Q: What does r2SCAN+rVV10 on rescaled PBEsol geometries give for adsorbed atomic Cl on the (110) surface of NiAl in Pm-3m (unreconstructed, with the step along [1-11], on the vicinal (5 4 -1) surface with terraces 10.5 Å wide, one Cl per 9.9 Å of step, with Cl in the terrace's middle, bonded to 1 Al of the terrace and 2 Ni of the terrace) (remark: not checked against measurements)?
A: The energy relative to its best terrace site (the lower of its 2 distinct values) is 0.00 eV and the energy relative to its best terrace site (the higher of its 2 distinct values) is 0.04 eV.

Q: What does RPBE on rescaled PBEsol geometries give for the N adatom on the (111) surface of metallic rhodium in Fm3̄m, cubic (non-reconstructed (332) vicinal, 12.3 Å terraces separated by close-packed type-B steps with triangular microfacets, N occupying fcc step sites 8.0 Å apart along the step, each binding 2 Rh on the step edge and 1 in the terrace) (remark: not checked against measurements; a single point with large forces left, so relaxing it would change the energy)?
A: The energy relative to its best terrace site is 0.06 eV.

Q: What does RPBE on rescaled PBEsol geometries give for adsorbed atomic Si on the (111) surface of Cu in Fm-3m (unreconstructed, with the B step (close-packed, with a triangular microfacet), on the vicinal (332) surface with terraces 11.7 Å wide, one Si per 7.6 Å of step, with Si in the terrace's middle, bonded to 3 Cu of the terrace) (remark: not checked against measurements)?
A: The energy relative to its best terrace site is 0.04 eV.